{"formula": "Cu(100) with 1.0 I per nm² on its terrace", "case": "etch step *Cu + *I → CuI(g) (the Cu is an adatom, and takes I from the terrace), 1.01 nm² cell", "xc": "RPBE//r2SCAN+rVV10", "remark": "not checked against measurements", "energy change of reaction through to fully separated products [eV]": 2.08, "surface reaction energy before product desorption [eV]": 0.07, "energy to desorb the gaseous product [eV]": 2.01}
{"formula": "the reaction SiI3OH* → SiI3* + OH* on Si-terminated tetragonal MoSi2(112)", "xc": "r2SCAN+rVV10//rev-vdW-DF2", "remark": "not checked against measurements", "reaction energy E_rxn, non-interacting separate adsorbates [eV]": -1.34}